First-principles data

At the r2SCAN+rVV10 level, free-standing monolayer h-BN with one H-functionalized pore (six-atom ring vacancy, one H at each of the 6 rim sites) and a single H2O molecule on the sheet (remark: r2SCAN+rVV10 missed its lab check on the few such cases measured) shows a permeation transition-state energy relative to the gas phase of 0.72 eV, a physisorption binding energy Eb (negative for a bound state) of -0.232 eV and an energy barrier Eb for crossing the membrane from the physisorption well of 0.95 eV.
At the HSE06-D3(BJ) on r2SCAN+rVV10 geometries level, one NH3 molecule on free-standing graphene with a six-atom hole (one ring) whose 6 rim atoms are replaced by O (remark: r2SCAN+rVV10 missed its lab check on the few such cases measured; partly strain, at r2SCAN+rVV10's lattice constant) shows a permeation transition-state energy relative to the gas phase of 0.272 eV and an energy barrier Eb for crossing the membrane from the physisorption well of 0.48 eV.
At the RPBE-D3(0) on r2SCAN+rVV10 geometries level, atomic neon (one atom) on a freestanding monolayer h-BN nanosheet with a single B-site vacancy (remark: r2SCAN+rVV10 missed its lab check on the few such cases measured; partly strain, at r2SCAN+rVV10's lattice constant) shows a permeation transition-state energy relative to the gas phase of 3.12 eV and an energy barrier Eb for crossing the membrane from the physisorption well of 3.16 eV.